First-principles data

[RPBE] Cd4HgTe5 (I-4), (100) surface, 5.1 Å film (remark: doubtful: it includes the strain energy of another functional's geometry): surface formation energy = 0.33 J m-2
[PBE] Cu2SrSb2 (P4/nmm, no. 129), (100) surface plane, 6.9 Å thick: surface formation energy = 0.57 J m-2